According to DFT-HSE06, tetragonal ordered RaHf<sub>0.75</sub>Ti<sub>0.25</sub>O<sub>3</sub> in P4/mmm has a calculated band gap E<sub>g</sub> of 3.3 eV.
According to an optimally tuned hybrid with spin-orbit coupling, HgBeSe2 in I-42d has a calculated band gap E<sub>g</sub> of 2.0 eV.
In the lab, ZnGa2Te4 (I-4) shows a band gap of 1.35 eV (defect chalcopyrite, 298 K, structure assignment uncertain). According to DFT-r2SCAN, defect chalcopyrite ZnGa<sub>2</sub>Te<sub>4</sub> in I-4 has a calculated band gap E<sub>g</sub> of 1.5 eV.
According to DFT-HSE06, BaHgS2 in Pmc21 has a calculated band gap E<sub>g</sub> of 2.0 eV.